Simulation summary

Calculations on C$_{16}$H$_8$N$_2$ (P-1) with TASK yield a computed energy gap of 1.75 eV.

Calculations on MnReIr$_8$ (P4/m) (↑↑↓ spin order) with AM05 (remark: doubtful) yield an E − E(FM start) of 16.54 meV per Mn atom.